| crystal | symmetry | system | method | remark | result |
|---|---|---|---|---|---|
| AlIn3Cu4O8 | P2/m | Zn substituting for Cu (site 2 of 2), dopant: Zn, 12.5% | PBEsol | - | calculated electronic gap between occupied and empty levels 0.000 eV |
| Li3NaGe8N12 | Cm | - | PBEsol | - | formation energy referenced to the Cmc21 phases of LiGe2N3 and NaGe2N3 10.84 meV atom⁻¹ |
| TaTiSi2 | Immm | - | MACE-MPA-0 (machine-learned potential) | - | volume per atom 15 Å³/atom |
| Cd2SnO4 | Pbam | (010) surface, 5.0 Å film | LDA | - | calculated band gap 0.9 eV |
| PbMgO2 | P4mm | - | LDA | doubtful: it includes the strain energy of another functional's geometry | formation enthalpy -1.9 eV/atom |
| ordered Zn0.75Cd0.25Te | P-43m | - | LDA | - | theoretical density 5.995 g cm⁻³; mean nearest-neighbour distance 2.626 angstrom; lattice parameter a 6.099 angstrom; avg. distance from Cd to its 4 NNs 2.742 angstrom; avg. distance from Zn to its 4 NNs 2.609 angstrom |
| AgAlAs2P2 | C2 | - | optB86b-vdW | - | calculated largest energy gap near the Fermi level 0.937 eV; calculated electronic gap between occupied and empty levels 0.937 eV |
| ordered In0.5Ga0.5P | R-3m | Ge substituting for P, 1/14 substitution | PBEsol | - | density of states within about 0.4 eV of the Fermi energy 0.324 states/eV per atom |